Computed values

formula; space group; functional; result
orthorhombic Sr4Sb2S; Cmce; r²SCAN+rVV10 shifted to the HSE06 gap; "long-wavelength limit of the optical refractive index n∞ 2.74; clamped-ion dielectric permittivity ε(∞) 7.53; real part of the complex refractive index at 589 nm 3.86; birefringence in the long-wavelength limit 0.150; Δn at 589 nm 0.721; direct absorption edge (α = 1 μm⁻¹) 1.81 eV"
monoclinic In5CsBr6; C2/m; r²SCAN+rVV10 shifted to the HSE06 gap; "computed onset–gap separation (E_onset − E_gap) 0.26 eV; direct absorption edge (α = 10 μm⁻¹) 3.04 eV; direct contribution to the absorption coefficient at 589 nm 0.00 per μm; ideal PCE at 0.5 μm absorber thickness (direct transitions only) 13.5 %"
Zr13Rh2; P-1; r2SCAN meta-GGA; ΔHf -0.2 eV per atom
SrAg3Ge; P4/nmm; r2SCAN meta-GGA; "Sr 4d partial density of states at the Fermi level per eV per Sr atom 0.60; Ag 4d partial density of states at the Fermi level per eV per Ag atom 0.039; Ge 4s partial density of states at the Fermi level per eV per Ge atom 0.081; Ge 4p partial density of states at the Fermi level per eV per Ge atom 0.26"
rhombohedral AlBr3·6H2O; R-3c; r²SCAN+rVV10; "per-atom electron population of the occupied Br(4p) states 5.6; occupied Br 4p band center relative to the valence band maximum -0.94 eV"
trigonal SnZn2F6; P-31m; r2SCAN meta-GGA; computed band gap 3.5 eV
α-dilanthanum trisulfide; -; r²SCAN+rVV10; La–S nearest-neighbor distance 2.87 Å
tetragonal Sn2MgSc; P4/mmm; r2SCAN meta-GGA; "G 15.2 GPa; Young's modulus (Y) 42.4 GPa; Poisson's coefficient ν 0.39; density ρ 5.61 g/cc; bulk modulus B 64.2 GPa; universal anisotropy index A^U 3.7"
tetragonal Be2RaAs2; I4/mmm; HSE06 hybrid DFT; "computed direct gap Eg^dir 1.03 eV; computed fundamental gap including spin–orbit effects 0.70 eV; computed lowest direct bandgap including spin-orbit interaction 0.88 eV"
Ba2Co4O7Cl; P-1; r²SCAN+U; "logarithmic volume derivative of the magnetic moment 0.84; bulk modulus B 72.7 GPa"
NaBi2PaS6; R3; r²SCAN shifted to the HSE06 gap + SOC; "long-wavelength limit of the optical refractive index n∞ 2.92; clamped-ion dielectric permittivity ε(∞) 8.51; real part of the complex refractive index at 589 nm 3.51; birefringence in the long-wavelength limit 0.049; Δn at 589 nm 0.059; direct absorption edge (α = 1 μm⁻¹) 1.91 eV"
YGaO3; P63/mmc; r2SCAN meta-GGA; "electron density-of-states effective mass 0.38 mₑ; conduction band effective density of states Nc at 300 K 5.8e+18 per cm³; CB1–CB2 separation 1.01 eV; effective mass of a hole (m*h) 1.4 mₑ; hole density-of-states effective mass 2.1 mₑ; effective DOS Nv (T = 300 K) 7.6e+19 per cm³"